DFT results

TiNbCN (P4/mmm), neutral V_N defect, 32-atom supercell, referenced to the pure elements by PBE (remark: doubtful: it includes the strain energy of another functional's geometry) -> E_f 2.44 eV
HfZrBr8 (P2), neutral Br vacancy (site 2 of 4), 30-atom cell, from the pure elements by PBE+D3(BJ) -> E_f 2.93 eV
delafossite CuInO2, neutral Cu_i defect, biaxially strained by -2% in the (0001) plane, supercell of 28 atoms, pure-element chemical potentials by PBE+D4 (remark: doubtful: it includes the strain energy of another functional's geometry) -> E_f 2.02 eV
Si3C2Ge (P21), neutral Ge vacancy, 24-atom cell, from the pure elements by r2SCAN -> E_f 1.56 eV
MnFeCoGa (F-43m), neutral Fe_Ga defect, 32-atom supercell, referenced to the pure elements by PBEsol (remark: doubtful) -> E_f 0.81 eV
Sc3InAl2Sb6 (P4mm), neutral V_Al defect (site 1 of 2), 48-atom supercell, referenced to the pure elements by SevenNet-l3i5 (machine-learned potential) -> E_f 0.22 eV
Bi2GeO5 (Cmc21), neutral F interstitial, 32-atom cell, from the pure elements by r²SCAN+rVV10 (remark: doubtful: it includes the strain energy of another functional's geometry) -> E_f -1.02 eV
Mg4SSe3 (R3m), neutral Se vacancy (site 2 of 3), 32-atom cell, from the pure elements by AM05 (remark: doubtful: it includes the strain energy of another functional's geometry) -> E_f 3.64 eV